Calculated properties

ZrHfO4 (Cmmm), H_O center, site 4g, first coordination shell of 1 Hf and 2 Zr, d_avg = 2.10 Å
functional: r²SCAN
number of unpaired electrons in the +1 charge state: 0.0
number of unpaired electrons in the 0 charge state: 1

3R-MoS2 (R3m), Al_i center
functional: r2SCAN+rVV10
remark: the spin is unsure; a lower state may be missing
number of unpaired electrons in the +3 charge state: 0.0
number of unpaired electrons in the +2 charge state: 1
number of unpaired electrons in the +1 charge state: 0.0
Al site-projected magnetic moment inside the PAW augmentation sphere, defect charge +2: 0.10 μB

zinc-blende BP, Ti_B center
functional: r²SCAN
number of unpaired electrons in the +1 charge state: 0.0
number of unpaired electrons in the 0 charge state: 1

hexagonal MoSi2, Mg_i center
functional: r²SCAN
remark: a lower state may be missing; the guest may have taken a host atom's site
number of unpaired electrons in the 0 charge state: 0.0

α-CaF2, Hf_Ca center
functional: r²SCAN
remark: the spin is unsure
number of unpaired electrons in the +2 charge state: 0.0
number of unpaired electrons in the +1 charge state: 1
number of unpaired electrons in the 0 charge state: 2
number of unpaired electrons in the -1 charge state: 1
number of unpaired electrons in the -2 charge state: 2
Hf site-projected magnetic moment inside the PAW augmentation sphere, defect charge +1: 0.74 μB

α-TeO2 (P41212), Y_Te center
functional: r²SCAN
number of unpaired electrons in the +2 charge state: 1
number of unpaired electrons in the +1 charge state: 0.0
number of unpaired electrons in the -1 charge state: 0.0

ScAl7N8 (Cm), Hf on Sc's site, an ordered alloy
functional: r²SCAN
number of unpaired electrons in the +1 charge state: 0.0
number of unpaired electrons in the 0 charge state: 1

c-BN, As_N center
functional: r²SCAN
remark: the spin is unsure
number of unpaired electrons in the +1 charge state: 1
number of unpaired electrons in the 0 charge state: 0.0
As site-projected magnetic moment inside the PAW augmentation sphere, defect charge +1: 0.23 μB

cubic BAs (F-43m), Co_i center
functional: r²SCAN
remark: a lower state may be missing
number of unpaired electrons in the +1 charge state: 2
number of unpaired electrons in the 0 charge state: 1
number of unpaired electrons in the -1 charge state: 0.0
Co site-projected magnetic moment inside the PAW augmentation sphere, defect charge +1: 1.59 μB
Co site-projected magnetic moment inside the PAW augmentation sphere, defect charge 0: 0.92 μB

cuprite (Cu2O), Cr_i center
functional: r²SCAN
remark: a lower state may be missing
number of unpaired electrons in the 0 charge state: 4
Cr site-projected magnetic moment inside the PAW augmentation sphere, defect charge 0: 3.24 μB

As2Se3 (C2/m), Cr on As's site, on the 4i site with 6 Se neighbours at a mean 2.68 Å
functional: r2SCAN+rVV10
number of unpaired electrons in the 0 charge state: 3
Cr site-projected magnetic moment inside the PAW augmentation sphere, defect charge 0: 2.78 μB

ferroelectric LiNbO3 (R3c), interstitial Al
functional: r²SCAN
remark: a lower state may be missing; the guest may have taken a host atom's site
number of unpaired electrons in the +3 charge state: 0.0

B4C (Cm), Cl on C's site, on the 2a site with 4 B neighbours at a mean 1.56 Å
functional: r²SCAN
number of unpaired electrons in the +3 charge state: 0.0
number of unpaired electrons in the +2 charge state: 1
number of unpaired electrons in the +1 charge state: 0.0
number of unpaired electrons in the 0 charge state: 1
number of unpaired electrons in the -2 charge state: 1
Cl site-projected magnetic moment inside the PAW augmentation sphere, defect charge +2: 0.00 μB

YAG (Al5Y3O12), Mo_Y center
functional: r²SCAN
remark: the spin is unsure
number of unpaired electrons in the +3 charge state: 0.0
number of unpaired electrons in the +2 charge state: 1
number of unpaired electrons in the +1 charge state: 2
number of unpaired electrons in the 0 charge state: 3
number of unpaired electrons in the -1 charge state: 0.0
Mo site-projected magnetic moment inside the PAW augmentation sphere, defect charge +2: 0.95 μB

Zn7MgSe8 (F-43m), Ti_Mg center, ordered phase of the alloy
functional: r²SCAN
remark: the spin is unsure
number of unpaired electrons in the +2 charge state: 0.0
number of unpaired electrons in the +1 charge state: 1
number of unpaired electrons in the 0 charge state: 2
Ti site-projected magnetic moment inside the PAW augmentation sphere, defect charge +1: 0.92 μB
Ti site-projected magnetic moment inside the PAW augmentation sphere, defect charge 0: 1.59 μB

gamma-InSe (R3m), interstitial W
functional: r2SCAN+rVV10
remark: the spin is unsure; a lower state may be missing
number of unpaired electrons in the +3 charge state: 3
number of unpaired electrons in the 0 charge state: 0.0
W site-projected magnetic moment inside the PAW augmentation sphere, defect charge +3: 2.45 μB